Simulation summary

tetragonal HgAu$_{2}$F$_{8}$ in P4/mcc, tetragonal by r2SCAN → mean phonon frequency (Hg) 91 cm-1, mean phonon frequency (Au) 144 cm-1, mean phonon frequency (F) 307 cm-1
trigonal Bi$_{4}$GeS$_{7}$ in P$\bar{3}$m1, trigonal by r²SCAN+rVV10 → formation energy -0.37 eV per atom
cubic CsSrCl$_{3}$ in Pm$\bar{3}$m, cubic, positive charge carriers (holes) by HSE06 + SOC → Seebeck coefficient at 600 K (doping 1e+18 per cm³) 811 μV/K, Seebeck coefficient at 600 K (doping 1e+19 per cm³) 612 μV/K, Seebeck coefficient at 600 K (doping 1e+20 per cm³) 414 μV/K, Seebeck coefficient at 600 K (doping 1e+21 per cm³) 217 μV/K
monoclinic PdSnSe$_{4}$ in C2/m, monoclinic, positive charge carriers (holes) by HSE06 + SOC → Seebeck coefficient at 600 K (doping 1e+18 per cm³) 104 μV/K, Seebeck coefficient at 600 K (doping 1e+19 per cm³) 232 μV/K, Seebeck coefficient at 600 K (doping 1e+20 per cm³) 98 μV/K
triclinic Pd$_{2}$CrO$_{6}$ in P$\bar{1}$, triclinic by r²SCAN+rVV10 → volume 11.2 Å³ per atom
triclinic Fe$_{14}$O$_{15}$ in P$\bar{1}$, triclinic by r²SCAN+U → formation energy -1.47 eV per atom
CuZnGaSe3 in Cm, electrons by HSE06 + SOC → highest power factor over relaxation time (with a coefficient of at least 100 microvolt per K, 600 K) 3.8 ×10¹⁰ W/(m K² s), highest power factor over relaxation time (with a coefficient of at least 100 microvolt per K, 900 K) 10 ×10¹⁰ W/(m K² s)
monoclinic CuTaO$_{3}$ in C2/m, monoclinic, conduction electrons by HSE06 + SOC → Seebeck coefficient at 300 K (doping 1e+18 per cm³) -746 μV/K, Seebeck coefficient at 300 K (doping 1e+19 per cm³) -548 μV/K, Seebeck coefficient at 300 K (doping 1e+20 per cm³) -349 μV/K, Seebeck coefficient at 300 K (doping 1e+21 per cm³) -148 μV/K